Simulation summary

Crystal	Space group	Theory	Result
Na2ZnAlF7 weberite	-	r2SCAN	electrons per atom (filled shells, Zn 3d) 10; band centre from the valence band top (filled shells, Zn 3d) -2.79 eV; electrons per atom (filled shells, Al 3p) 0.5; band centre from the valence band top (filled shells, Al 3p) -4.20 eV; electrons per atom (filled shells, F 2p) 5.7; band centre from the valence band top (filled shells, F 2p) -2.93 eV
LaNbSn	P4/nmm	r2SCAN	electrons per atom (filled shells, Sn 5s) 1.3; band centre from the Fermi level (filled shells, Sn 5s) -7.33 eV; electrons per atom (filled shells, Sn 5p) 2.9; band centre from the Fermi level (filled shells, Sn 5p) -2.03 eV
triclinic Mn3CrP6Te2O24	P1, #1	r²SCAN+U	electrons per atom (filled shells, Te 5s) 1.5; band centre from the valence band top (filled shells, Te 5s) -9.83 eV; electrons per atom (filled shells, Te 5p) 1.8; band centre from the valence band top (filled shells, Te 5p) -6.49 eV; electrons per atom (filled shells, O 2p) 5.0; band centre from the valence band top (filled shells, O 2p) -3.98 eV
rhombohedral La7GaCl12	R-3, #148	r²SCAN+rVV10	electrons per atom (filled shells, Ga 4p) 2.3; band centre from the valence band top (filled shells, Ga 4p) -1.22 eV; electrons per atom (filled shells, Cl 3p) 5.4; band centre from the valence band top (filled shells, Cl 3p) -5.66 eV
monoclinic Y2NiPtO6	P21/c, #14	r²SCAN+U	electrons per atom (filled shells, Y 4d) 1.2; band centre from the valence band top (filled shells, Y 4d) -3.85 eV; electrons per atom (filled shells, Ni 3d) 8.2; band centre from the valence band top (filled shells, Ni 3d) -3.25 eV; electrons per atom (filled shells, Pt 5d) 7.7; band centre from the valence band top (filled shells, Pt 5d) -3.90 eV
Na2AcPuSe4	P2/m	r²SCAN+rVV10	electrons per atom (filled shells, Se 4p) 4.7; band centre from the valence band top (filled shells, Se 4p) -2.25 eV
monoclinic YSc2Zr3N6	C2/m, #12	r2SCAN	electrons per atom (filled shells, Y 4d) 1.7; band centre from the Fermi level (filled shells, Y 4d) -4.14 eV; electrons per atom (filled shells, Sc 3d) 1.5; band centre from the Fermi level (filled shells, Sc 3d) -3.88 eV; electrons per atom (filled shells, Zr 4d) 2.3; band centre from the Fermi level (filled shells, Zr 4d) -4.33 eV
monoclinic LiAc3V2O9	C2, #5	r²SCAN+U	electrons per atom (filled shells, Ac 6d) 1.0; band centre from the valence band top (filled shells, Ac 6d) -4.22 eV; electrons per atom (filled shells, Ac 5f) 0.4; band centre from the valence band top (filled shells, Ac 5f) -3.67 eV; electrons per atom (filled shells, V 3d) 2.9; band centre from the valence band top (filled shells, V 3d) -3.83 eV
monoclinic Fr2Pu2O7	C2/m, #12	r²SCAN+U	electrons per atom (filled shells, Pu 6d) 1.6; band centre from the valence band top (filled shells, Pu 6d) -3.61 eV; electrons per atom (filled shells, Pu 5f) 4.7; band centre from the valence band top (filled shells, Pu 5f) -2.15 eV; electrons per atom (filled shells, O 2p) 4.5; band centre from the valence band top (filled shells, O 2p) -2.71 eV
tetragonal magnesium manganese(III) oxide (MgMn2O4)	I41/a, #88	r²SCAN+U	electrons per atom (filled shells, Mn 3d) 4.9; band centre from the valence band top (filled shells, Mn 3d) -3.87 eV; electrons per atom (filled shells, O 2p) 5.2; band centre from the valence band top (filled shells, O 2p) -3.78 eV
monoclinic RbAlThSe4	P21/m, #11	r²SCAN+rVV10	electrons per atom (filled shells, Se 4p) 4.7; band centre from the valence band top (filled shells, Se 4p) -2.04 eV
orthorhombic La3Pt2Si3	Cmcm, #63	r2SCAN	electrons per atom (filled shells, La 5d) 2.1; band centre from the Fermi level (filled shells, La 5d) -2.53 eV; electrons per atom (filled shells, La 4f) 0.2; band centre from the Fermi level (filled shells, La 4f) -1.85 eV; electrons per atom (filled shells, Pt 5d) 8.9; band centre from the Fermi level (filled shells, Pt 5d) -3.71 eV